## tetragonal K₂CdSiSe₄ (I4̄)
rev-vdW-DF2 results
average electron effective mass: 0.26 m_0

## trigonal MgZn₅O₆ (P3̄m1), P = 3 GPa
r2SCAN results
lattice parameter a: 2.996 angstrom
lattice parameter c: 14.66 angstrom
density: 6.515 g/cm3
mean NN distance: 2.114 angstrom
minimum first-shell distance around Zn: 2.121 angstrom
d_max from Zn to its first coordination shell: 2.130 angstrom